DFT results

1. BaAuSb (P63/mmc): DFT (r2SCAN) formation energy -1.08 eV per atom
2. PtScSi (Pnma): r²SCAN+rVV10 formation energy -1.27 eV per atom
3. Mn2Co3Al (P-3m1): DFT (r2SCAN) formation energy -0.27 eV per atom
4. orthorhombic perovskite TiCaO3: DFT (r2SCAN) formation energy -3.46 eV per atom [experiment: formation enthalpy = -1660.6 kJ/mol, or -3.4423 eV/atom (orthorhombic perovskite, 298 K)]
5. In2SiF6 (Fm-3m): PBE0 formation energy -2.66 eV per atom
6. AlSc16Bi15O48 (R3): r²SCANh formation energy -2.57 eV per atom
7. Ta2AgTe4 (C2/m): hybrid DFT (HSE06) formation energy -0.38 eV per atom
8. Mg2BaGe2 (I4/mmm): r²SCAN+rVV10 formation energy -0.57 eV per atom
9. MnRuAs2 (Pmn21): DFT (r2SCAN) formation energy -0.38 eV per atom
10. InCd15Se16 (Im-3m): B3LYP formation energy -0.57 eV per atom
11. MoTa2 (I4/mmm): DFT (r2SCAN) formation energy -0.16 eV per atom
12. PbRbPS4 (P2_12_12_1): DFT (r2SCAN) formation energy -0.83 eV per atom
13. HfTi4N4 (C2/m): r²SCAN+rVV10 formation energy -1.83 eV per atom
14. Al2Y6SiS14 (P3): DFT (r2SCAN) formation energy -1.95 eV per atom
15. Al18Zr18C30Cl (P31m), non-spin-polarized: DFT (r2SCAN) formation energy -0.63 eV per atom
16. Zr2Si (I4/mcm): DFT (r2SCAN) formation energy -0.83 eV per atom [experiment: formation enthalpy = -50 kcal/mol (CuAl2 type, 298 K)]